First-principles data

Y (P6$_3$/mmc), cleavage along the (10$\bar{1}$1) plane, split where the atomic layer spacing is 2.32 Å; DFT-r2SCAN (remark: a lower, probably false magnetic state was set aside); unrelaxed separation energy at an opening displacement of 0.15 Å 0.025 J/m²; unrelaxed separation energy at an opening displacement of 0.3 Å 0.091 J/m²; unrelaxed separation energy at an opening displacement of 0.45 Å 0.185 J/m²; unrelaxed separation energy at an opening displacement of 0.6 Å 0.299 J/m²; unrelaxed separation energy at an opening displacement of 0.8 Å 0.467 J/m²; unrelaxed separation energy at an opening displacement of 0.96 Å 0.607 J/m²
Cu (Fm$\bar{3}$m), (100) cleavage through a layer of substitutional Mg on Cu sites, 3.92 Mg atoms/nm² (1 per 4 primitive surface cells), charge-neutral supercell, cleaved between atomic layers 1.79 Å apart; DFT-r2SCAN; unrelaxed separation energy at an opening displacement of 0.25 Å 0.226 J/m²; unrelaxed separation energy at an opening displacement of 0.45 Å 0.596 J/m²; unrelaxed separation energy at an opening displacement of 0.59 Å 0.890 J/m²; unrelaxed separation energy at an opening displacement of 0.65 Å 1.017 J/m²; unrelaxed separation energy at an opening displacement of 0.9 Å 1.523 J/m²; unrelaxed separation energy at an opening displacement of 1.4 Å 2.294 J/m²
TiSi (Pnma), cleavage along the (100) plane, FeB-type structure, b < c < a setting, cleaved across a 0.96 Å interplanar gap, Ti-terminated on both faces; DFT-r2SCAN (remark: r2SCAN probably overstates the clean faces' magnetism); unrelaxed separation energy at an opening displacement of 0.15 Å 0.127 J/m²; unrelaxed separation energy at an opening displacement of 0.3 Å 0.436 J/m²; unrelaxed separation energy at an opening displacement of 0.45 Å 0.848 J/m²; unrelaxed separation energy at an opening displacement of 0.6 Å 1.305 J/m²; unrelaxed separation energy at an opening displacement of 0.66 Å 1.492 J/m²; unrelaxed separation energy at an opening displacement of 0.8 Å 1.927 J/m²
Mo (Im-3m), cleavage through a sheet of V on Mo sites in the (100) plane, 2.52 V per nm² or 1 per 4 primitive cells of the plane, neutral cell, cut between atomic planes 1.58 Å apart; DFT-r2SCAN (remark: r2SCAN probably overstates the clean faces' magnetism); unrelaxed separation energy at an opening displacement of 0.25 Å 0.449 J/m²; unrelaxed separation energy at an opening displacement of 0.45 Å 1.210 J/m²; unrelaxed separation energy at an opening displacement of 0.59 Å 1.810 J/m²; unrelaxed separation energy at an opening displacement of 0.65 Å 2.068 J/m²; unrelaxed separation energy at an opening displacement of 0.9 Å 3.109 J/m²; unrelaxed separation energy at an opening displacement of 1.4 Å 4.766 J/m²
P (Cmce), cleavage along the (001) plane, black-phosphorus type, axes a < c < b, cleaved between planes 0.76 Å apart; r²SCAN+rVV10; unrelaxed separation energy at an opening displacement of 1.05 Å 0.949 J/m²; unrelaxed separation energy at an opening displacement of 1.4 Å 1.291 J/m²; unrelaxed separation energy at an opening displacement of 1.9 Å 1.636 J/m²; unrelaxed separation energy at an opening displacement of 2.6 Å 1.825 J/m²; unrelaxed separation energy at an opening displacement of 3.6 Å 1.914 J/m²; decohesion energy for complete rigid separation 2.005 J/m²
BeTe (F$\bar{4}$3m), cleavage along the (110) plane, separated between two adjacent mixed Be–Te layers, originally 2.00 Å apart; DFT-r2SCAN; unrelaxed separation energy at an opening displacement of 0.15 Å 0.050 J/m²; unrelaxed separation energy at an opening displacement of 0.3 Å 0.171 J/m²; unrelaxed separation energy at an opening displacement of 0.45 Å 0.331 J/m²; unrelaxed separation energy at an opening displacement of 0.6 Å 0.505 J/m²; unrelaxed separation energy at an opening displacement of 0.8 Å 0.733 J/m²; unrelaxed separation energy at an opening displacement of 1.05 Å 0.983 J/m²